an isolated pair of neutral Ge and Cd atoms, lowest electronic state found, relative to the separate atoms; scalar-relativistic ωB97M-V (remark: not checked against measurements); interaction energy at a separation of 0.8 Å: 445.3 eV; interaction energy at a separation of 0.9 Å: 281.6 eV; interaction energy at a separation of 1 Å: 176.0 eV; interaction energy at a separation of 1.1 Å: 109.8 eV; interaction energy at a separation of 1.2 Å: 69.26 eV; interaction energy at a separation of 1.3 Å: 44.29 eV
amorphous Si2N2O substrate exposing 1.7 NH2, 3.4 OH and 3.4 NH sites per square nanometer, reaction O-H* + GeH4 → O-GeH3* + H2, surface cell area 1.18 nm², p = 10 Pa; transition-state theory on r²SCAN+rVV10 (remark: this method missed its lab check on sticking probabilities; its edge-sharing tetrahedra may be unusually reactive; one patch of a glass that a learned potential made; the slab has a lower form); common logarithm of the net per-site reaction rate in s⁻¹ at 150 °C, competition from other reactions ignored: -15.0; common logarithm of the net per-site reaction rate in s⁻¹ at 250 °C, competition from other reactions ignored: -11.9; common logarithm of the net per-site reaction rate in s⁻¹ at 350 °C, competition from other reactions ignored: -9.8; common logarithm of the net per-site reaction rate in s⁻¹ at 450 °C, competition from other reactions ignored: -8.3
(In, F) co-substituted perovskite SrTiO3 (1 In on Ti sites and 1 F on O sites per 4 formula units), minimum-energy configuration among those sampled, fully optimized, P1 symmetry, a ≤ b ≤ c in pseudocubic notation; LDA (remark: the same calculation in PBEsol on the r2SCAN+rVV10 structure missed its lab check); ion-clamped dielectric constant in the a direction: 5.37; b-axis optical permittivity: 4.96; ε_∞ (E ∥ c): 5.24
HCOOH* → CHOH* + O* on Mo(111); r²SCAN+rVV10//rev-vdW-DF2 (remark: not checked against measurements); reaction energy at infinite separation of the adsorbed species: -0.53 eV
vitreous SrTiO3, reaction Sr-O + H2O → Sr-OH + H-O of one molecule with one Sr-O bond, one representative site: d(Sr–O) = 2.59 Å, attacked Sr neighbors 7 O, leaving O neighbors 1 Ti + 3 Sr, ∠Sr–O–X = 106°, 110°, 118° from this bond; rev-vdW-DF2 on r²SCAN+rVV10 geometries (remark: the same calculation in r2SCAN+rVV10 missed its lab check on reaction energies; a learned potential made the glass; other bonds change too; the search is unsure in glasses with a metal; the attacked bond doesn't fully break); overall reaction energy from the free gas molecule and guest-free glass to the product (negative if downhill): 0.23 eV
amorphous indium gallium zinc oxide with an atomic ratio of In:Ga:Zn = 2:1:1, O atom (bonded to 1 In, 1 Ga and 1 Zn; 2.43 Å from the defect) at interstitial H (charge -1; as a hydroxyl; nearest metals In at 2.6 Å, In at 2.7 Å, Zn at 2.8 Å, Ga at 2.8 Å and Zn at 3.2 Å); HSE06 on r²SCAN geometries (remark: such values missed their lab check; a learned potential made the glass; it may ionize in a larger cell; metals trap two of the electrons, and in HSE06 such forms are almost never as stable as charge +1); oxygen-17 quadrupolar coupling C_Q: 5.42 MHz
an isolated pair of neutral Mg and Cu atoms, lowest electronic state found, positive if the Cu end is positive; scalar-relativistic r²SCAN; μ at 0.45 Å separation: 0.78 D; μ at 0.5 Å separation: 1.03 D; μ at 0.6 Å separation: 1.58 D; μ at 0.7 Å separation: 2.77 D; μ at 0.8 Å separation: 0.49 D; μ at 0.9 Å separation: -0.38 D
m-phase Hf0.5Zr0.5O2 (P21/c), Sn dopant at 6.25% of cation sites, non-charge-compensated O vacancies at 3.12% of O sites, no applied stress, one SQS realization with cell contents Hf15Zr15Sn2O62; r2SCAN (remark: not checked against measurements); ⟨ε^S⟩, static relative permittivity: 20.0; average high-frequency dielectric constant ε_∞: 4.90; smallest eigenvalue of the static ε_r tensor at zero strain change: 17.0; intermediate principal static dielectric constant at constant strain: 20.8; largest principal static dielectric constant at fixed strain: 22.3
single gas-phase pair of neutral Fe and Nb atoms, lowest state found, head-on (180° c.m. scattering), c.m. energies; scalar-relativistic LDA (remark: not checked against measurements); r_min at 1000 eV: 0.592 Å; r_min at 3000 eV: 0.4124 Å
α-cristobalite SiO2(101) with 4.9 single silanols per nm², band of the Mo-Cl stretch of Cl bonded to Mo (mixed with the skeletal bend at Mo bonded to three Cl and two O; one mode per cell) at the reacting site after the step O-MoCl4* + H2O → O-MoCl3(OH)* + HCl (earlier: MoCl5 binds at O-H and loses Cl as HCl), 1.6 nm² cell; r²SCAN+rVV10 (remark: such values missed their lab check in r2SCAN+rVV10; the product may have lower forms; less sure, as it couples to atoms that were held); harmonic vibrational frequency: 415 1/cm; harmonic frequency with H replaced by D: 416 1/cm
N vacancy near the pseudomorphic Al0.25Ga0.75N/GaN(0001) interface, depth 6.2 Å in GaN, interface 2 = N-polar (000-1) GaN meeting Al0.25Ga0.75N, 4 Ga nearest neighbours; TASK (remark: one site in one model; shallow levels aren't counted); charge state with minimum formation energy at the GaN VBM: 1 e; stable defect charge state at E_F = E_C of GaN: -1 e
CH3CCH3 adsorbed on Si-terminated tetragonal WSi2(112); rev-vdW-DF2; net charge of the adsorbed species by Bader analysis: -1.08 e; change in work function due to adsorption of one adsorbate per 1.24 nm²: -0.33 eV; ω_max of the adsorbate (harmonic): 3010 1/cm